zirconium trialuminide [#139], Ti on the Zr site (TiZr), D023 structure
functional: r2SCAN
remark: not checked against measurements
formation energy relative to that of Ti's most stable site (extreme Al-rich limit, where a native defect costs no energy): 0.00 eV
formation energy relative to that of Ti's most stable site (extreme Zr-rich limit, where a native defect costs no energy): 0.76 eV
formation energy relative to that of Ti's most stable site (chemical potentials midway between their two extremes): 0.00 eV

Si-Ge bond breaking by H2O in the water-solvated SiH(GeH3)(SiH3)-GeH3 cluster model of SiGe, 3 further explicit waters, in pure water, associative path
functional: ωB97M-V/SMD//B3LYP-D4
remark: this method missed its lab check; rough, as its top isn't a saddle; ωB97M-V's barriers for Ge and SiGe are far above those from measured etch rates
gas-phase electronic part of the Gibbs energy barrier at 25 °C: 181.8 kJ/mol
continuum solvation part of the Gibbs energy barrier at 25 °C: -97.4 kJ/mol
zero-point part of the Gibbs energy barrier at 25 °C: -5.4 kJ/mol
thermal enthalpy part of the Gibbs energy barrier at 25 °C: 0.5 kJ/mol
entropic (-TΔS) part of the Gibbs energy barrier at 25 °C: 41.8 kJ/mol

diamond (carbon), substitutional Cd atom (CdC), charge -2, no free-carrier scattering
functional: r²SCAN + T-matrix and Boltzmann transport
remark: this method missed its lab check on dopants that give free carriers
threshold defect concentration (lowering the lattice thermal conductivity at 300 K by 10%): 1.2e+18 cm⁻³
threshold defect concentration (lowering the lattice thermal conductivity at 300 K by 50%): 1.7e+19 cm⁻³

I⁻ + CBr3⁺ ion-pair channel of gas-phase CBr3I under electron impact
functional: r²SCAN-D4//ωB97X-D3(BJ)
remark: not checked against measurements
thermochemical threshold energy at 0 K: 6.22 eV

bare (0001) surface of α-Al2O3, Cl atom (in Cl4Mo; bonded to Mo; one of 2 alike) of the adsorbed product of the step MoCl5 → MoCl4* + Cl*, coverage 0.73 per nm²
functional: PBEsol ΔSCF on r²SCAN+rVV10 geometries
remark: its lab check passed, but had no case like this; the product may have lower forms
core-level Cl 2p3/2 binding energy (from the vacuum level of the adsorbate-free surface, calibrated to one measured line): 203.24 eV

amorphous In-Ga-Zn oxide (In:Ga:Zn = 4:1:1), In atom (neighbours O at 2.14, 2.18, 2.18, 2.24 and 2.36 Å; H at 1.89 Å; nearest metal Zn at 3.14 Å; 1.89 Å from the defect) at interstitial H (charge -1; as H on metal; nearest metals In at 1.9 Å, Zn at 2.0 Å, In at 2.0 Å, Ga at 3.2 Å and In at 3.5 Å)
functional: LAK ΔSCF on r²SCAN geometries
remark: not checked against measurements; a learned potential made the glass; usually not the lowest form at this charge; without the cell's charged background, about 0.2 eV higher per unit of positive charge
core-level In 3d binding-energy shift (relative to its element's mean in the defect-free film): -0.15 eV

silver, substitutional Ru atom (RuAg)
functional: RPBE
remark: the same calculation in PBEsol missed its lab check
relaxation volume: -6.3 Å³
slope of the formation energy with tensile biaxial strain in the (111) plane: 34 meV/%
slope of the formation energy with tensile strain under uniaxial stress along [100]: 5 meV/%

tungsten disilicide [#139], Ru on the Si site (RuSi)
functional: RPBE on r²SCAN geometries
remark: not checked against measurements; may not be converged with the cell's size
solution energy (against bulk Ru and bulk Si): 2.82 eV

the gas-phase dissociation GaMe(OAc)⁻ → Ga(OAc)⁻ + CH3
functional: ωB97M-V//ωB97X-D3(BJ)
remark: not checked against measurements
dissociation energy at 0 K: 2.59 eV

Ge-doped GaAs (F-43m, 3.4×10²⁰ cm⁻³, 1.56% of As sites substituted), periodic array of neutral dopants, at the undoped r2SCAN lattice, no spin-orbit coupling
functional: LAK on r²SCAN geometries
remark: not checked against measurements
band velocity relative to the undoped band's (corrected for the array's band folding, at the Fermi surface): 0.96
spectral weight kept by the unfolded band (at the Fermi surface): 86 %
share of the band on Ge (at the Fermi surface): 6.0 %
share of the band on the replaced atom before doping (at the Fermi surface): 1.1 %

Ir2Al9 [P21/c]
functional: r²SCAN+rVV10//rev-vdW-DF2
formation energy: -0.53 eV/atom

clean copper (111) versus OH-terminated amorphous SiO2 (4.1 OH/nm²), initial uptake of (cyclopentadienyl)tris(dimethylamido)hafnium after the inhibitor 1,3-dimethylimidazol-2-ylidene (100 Pa; a layer with a one-molecule gap in each cell wherever it stays, which leaves SiO2 with none), precursor at 10 Pa
functional: transition-state theory on rev-vdW-DF2//r²SCAN+rVV10 (no better than guessing on published processes)
remark: this method missed its lab check on sticking probabilities; first steps on ideal surfaces, not a film's selectivity; one patch of a glass that a learned potential made; the slab has a lower form; this approach missed its lab check on selectivity; uptake on Cu(111) is rough; uptake on SiO2 may be too high
log10 of the uptake rate on Cu(111) over that on SiO2 (150 °C): -17.7
log10 of the uptake rate on Cu(111) over that on SiO2 (250 °C): -15.6
log10 of the uptake rate on Cu(111) over that on SiO2 (350 °C): -14.1